Simulation summary

ZrCuSiAs-type LaZnAsO by r2SCAN → effective mass of electrons 0.26 m0
CaNi2RuO6 (R3) by r2SCAN+U → effective mass of electrons 8.20 m0
LiRa4Bi3O12 (No. 229) by r2SCAN → effective mass of electrons 0.32 m0
NaRa4B3N6 (No. 229) by r2SCAN → effective mass of electrons 0.32 m0
Fr2TcBr6 (Fm-3m) by r2SCAN+rVV10 → effective mass of electrons 2.80 m0
C6H4BrNO2Pb (C2/c) by r2SCAN+rVV10 → effective mass of electrons 10.00 m0
Ba3CaTiWO9 (P63mc) by r2SCAN → effective mass of electrons 2.20 m0
PdRuBr6 (No. 12) by r2SCAN+rVV10 → effective mass of electrons 2.70 m0